RbLi2F3 (Immm, orthorhombic) by mBEEF (remark: doubtful) → harmonic average of the effective mass of holes over crystal directions 2.385 m_e
Cu2SiTe3 (Cmc21, orthorhombic) by SevenNet-0 (machine-learned potential) → frequency of the lowest Γ-point optical mode (negative values denote imaginary frequencies) 24.49 cm⁻¹
MnCo2FeN (P4/mmm, tetragonal) by LDA → E_f -0.16 eV/atom
LaHfSbO6 (P312, trigonal) by PBEsol → Voigt–Reuss–Hill shear modulus 54.73 GPa, Young's modulus E in the Hill approximation 144.8 GPa, C11 252.5 GPa, C12 127.3 GPa, C13 94.26 GPa